substrate-free HfO2 film with a thickness of 6 cation layers, cut parallel to the (010) plane of the polar Pca21 crystal, polar axis along c, 1 O replaced by NH on each surface per 26 Å² cell / PBEsol on r2SCAN+rVV10 geometries (remark: not checked against measurements; sensitive to the arrangement of H) / magnitude of the vacuum-level offset between the two faces 0.00 eV
substrate-free Hf0.5Zr0.5O2 film with a thickness of 8 cation layers, cut parallel to the (110) plane of the polar Pca21 crystal, polarization along the c axis, alternating Hf/Zr layers, coverage of 3 HF per 37 Å² on each surface / r2SCAN on r2SCAN+rVV10 geometries (remark: not checked against measurements; sensitive to the arrangement of H) / magnitude of the vacuum-level offset between the two faces 0.00 eV
a free-standing (112) film of 8 cation layers cut from tetragonal (P42/nmc) ZrO2, indexed on a 3.6 × 3.6 × 5.2 Å cell, with 1 HCl taken up on each face per 37 Å² cell / PBEsol on r2SCAN+rVV10 geometries (remark: not checked against measurements; it may have no barrier to the lower form; sensitive to the arrangement of H; only metastable) / magnitude of the vacuum-level offset between the two faces 0.23 eV